According to r²SCAN, (111) cleavage with Ag replacing Cu atoms at the fracture plane in copper (Fm3̄m) (18.09 Ag per nm² or 1 per primitive cell of the plane, neutral cell, cut between atomic planes 2.06 Å apart) (remark: this method missed its lab check) has a change in relaxed work of separation per Ag atom (bulk-to-surface segregation energy, negative if embrittling) of -0.36 eV and a relaxed (W_sep − W_sep,pure)/W_sep,pure of -32.8 %.